Simulation summary

r²SCAN with HSE06 band edges predicts that a vacant oxygen site in silver(I) tungstate (Pnnm) (site 8h at 0.19 0.42 0.26, in equilibrium with the phases into which the crystal would decompose) (remark: further charges may be stable) has a formation energy with Fermi level in mid gap of 2.51 eV. r²SCAN gives scandium aluminate perovskite a nearest neighbours (Al–O) of 1.88 Å and a nearest neighbours (Sc–O) of 2.06 Å. r²SCAN predicts that the (001) surface of cobalt phosphoselenide (Pbca) (terminated by Se over Co) has a calculated gap at face of 0.52 eV. r²SCAN predicts that the (0001) surface of Ag₆SiF₁₂ (R-3) (terminated by 3 F over 3 F and 3 Ag) has a work function of 6.41 eV.